Computed values

We ran DFT (PBEsol) on neutral lithium in an interstitial position in WS<sub>3</sub> (Imma) (32-atom simulation cell) and found that its maximum atomic displacement in the host lattice is 0.121 Å.
When neutral copper in an interstitial position in Ge<sub>2</sub>PbC<sub>3</sub> (P3m1) (24-atom simulation cell) is calculated with r2SCAN meta-GGA, the maximum atomic displacement in the host lattice is 0.375 Å.
We ran DFT (PBE) on neutral boron in an interstitial position in Ti<sub>2</sub>HfN<sub>3</sub> (P-3m1) (24-atom simulation cell) and found that its maximum atomic displacement in the host lattice is 0.460 Å.
When a neutral Cu interstitial in KCuO (I4/mmm) (36-atom cell) is calculated with DFT (PBEsol), the maximum atomic displacement in the host lattice is 0.062 Å.